Compound & Space group & Case & Functional & Remark & Result \\
\hline
monoclinic ordered CdS₀.₂Se₀.₄Te₀.₄ & Cm, no. 8 & - & DFT (PBEsol) & - & formation energy -0.49 eV/atom \\
tetragonal Ba₄Bi₂O (100) & I4mm, no. 107 & 10.4 Å slab & HSE06 hybrid DFT & doubtful: the cells may differ in a second way, such as a distortion that only some of them made, so their differences needn't come from the stated change & computed smallest direct gap 0.605 eV \\
monoclinic ordered Sn₀.₂₅Ge₀.₇₅O₂ & C2/m, no. 12 & vanadium incorporated on the germanium sublattice (site 2 of 2), site fraction 1/9 & r2SCAN+rVV10 & - & net spin moment of the cell 1 μB; largest spin moment on one atom 0.860 μB \\
monoclinic Ga₆AlP₅As₂ & Cm, no. 8 & neutral V(P) center (site 5 of 5), 42-atom supercell & optPBE-vdW & - & net spin moment of the cell 0.989 μB; largest spin moment on one atom 0.159 μB \\
Fe5CoNi4 & P4/mmm & - & DFT (PBEsol) & - & volume 10.8 Å³/atom \\
RhCo2NiAg2 & P1 & - & HSE12s & - & computed band gap 0.00 eV \\
tetragonal Ag₂HgI₄ (silver mercury iodide) & I-4, no. 82 & neutral V(Ag) center (site 2 of 2), 35-atom supercell, referenced to the pure elements & r2SCAN+D4 & doubtful: it includes the strain energy of another functional's geometry & formation energy 1.06 eV \\
rhombohedral ordered Mg₀.₅Cd₀.₅Se₀.₂₅Te₀.₇₅ & R3m, no. 160 & - & HSE06 hybrid DFT & - & lattice constant a 4.533 Å; lattice constant c 44.24 Å \\